{"compound": "normal spinel Mg2TiO4", "space_group": "Fd-3m", "system": "on the lattice of Fe2TiO4", "method": "PET-OMat-S (machine-learned potential)", "longitudinal speed of sound in a polycrystal [km/s]": 7.717, "transverse speed of sound in a polycrystal [km/s]": 4.322, "elastic Debye temperature [K]": 634.8, "expt.": "unstrained Mg2TiO4 (spinel, Fd-3m): longitudinal speed of sound = 8.48 km/s (polycrystal), transverse speed of sound = 4.67 km/s (polycrystal)"}
{"compound": "gamma-nickel", "method": "SevenNet-0 (machine-learned potential)", "longitudinal speed of sound in a polycrystal [km/s]": 6.095, "transverse speed of sound in a polycrystal [km/s]": 3.034, "elastic Debye temperature [K]": 459.1, "expt.": "longitudinal speed of sound = 5814 m/s (293 K, unmagnetised, hard), transverse speed of sound = 3 km/s (298 K), Debye temperature = 390 K (295 K)"}
{"compound": "Cd2V2O7 (cadmium pyrovanadate)", "space_group": "No. 227", "method": "PET-OMat-S+D3(BJ) (machine-learned potential)", "longitudinal speed of sound in a polycrystal [km/s]": 7.092, "transverse speed of sound in a polycrystal [km/s]": 3.916, "elastic Debye temperature [K]": 576.2}
{"compound": "B1 lithium chloride", "method": "PET-OMAD-S (machine-learned potential)", "longitudinal speed of sound in a polycrystal [km/s]": 5.484, "transverse speed of sound in a polycrystal [km/s]": 3.283, "elastic Debye temperature [K]": 427.1, "expt.": "longitudinal speed of sound = 5.26 km/s (NaCl structure, polycrystal, derived from elastic constants and density, VRH average), transverse speed of sound = 3.046 km/s (rock salt, 295 K, Hill average of measured single-crystal constants, ultrasonic pulse), Debye temperature = 422 K (calorimetric, low-temperature limit)"}
{"compound": "rock salt indium mononitride", "method": "DFT-PBEsol", "longitudinal speed of sound in a polycrystal [km/s]": 6.140, "transverse speed of sound in a polycrystal [km/s]": 3.516, "elastic Debye temperature [K]": 501.1, "density of states within about 0.2 eV of the Fermi level [states/eV per atom]": 0.009, "expt.": "InN (P63mc): Debye temperature = 660 K (calorimetric, fit over narrow temperature range, heat capacity Debye fit)"}
{"compound": "YP", "space_group": "Fm-3m", "method": "MACE-MPA-0 (machine-learned potential)", "longitudinal speed of sound in a polycrystal [km/s]": 6.355, "transverse speed of sound in a polycrystal [km/s]": 3.774, "elastic Debye temperature [K]": 439.0}
{"compound": "VTaO4", "space_group": "No. 65", "system": "keeping the CrTaO4 lattice", "method": "DFT-PBE", "longitudinal speed of sound in a polycrystal [km/s]": 6.793, "transverse speed of sound in a polycrystal [km/s]": 3.433, "elastic Debye temperature [K]": 513.8}
{"compound": "rock-salt SnSe", "space_group": "Fm-3m", "method": "DFT (LDA)", "longitudinal speed of sound in a polycrystal [km/s]": 4.105, "transverse speed of sound in a polycrystal [km/s]": 2.380, "elastic Debye temperature [K]": 266.6, "expt.": "SnSe (Pnma): transverse speed of sound = 1250 m/s, or 1.25 km/s (ultrasonic pulse echo), Debye temperature = 142 K (300 K, from elastic constants, derived from sound speeds along b, ultrasonic pulse-echo); SnSe (α, Pnma): longitudinal speed of sound = 2.717 km/s"}